r²SCAN run on In1 La2 Sn5 [Pbam] finished: 5d orbital population per La atom (occupied states) = 2.4, normalized first moment of the occupied La 5d projected density of states about E_F = -2.85 eV, 4f orbital population per La atom (occupied states) = 0.2, normalized first moment of the occupied La 4f projected density of states about E_F = -1.25 eV, 5s orbital population per In atom (occupied states) = 1.3, normalized first moment of the occupied In 5s projected density of states about E_F = -5.18 eV
r²SCAN run on AgGaCr4S8 [F-43m] finished: stiffness matrix element C11 = 131 GPa, stiffness matrix element C12 = 70.4 GPa, stiffness matrix element C44 = 43.0 GPa
HSE06 run on C22H38F6MnN8O4P [P-1] finished: computed lowest direct bandgap = 3.13 eV
r²SCAN run on Au5 Mn2 [C2/m] finished: stiffness matrix element C46 = -2.9 GPa